When monoclinic calcium manganese tin selenide Ca2MnSnSe4 (P2/m, no. 10) is calculated with BEEF-vdW, the largest on-site spin moment is 4.402 μ_B.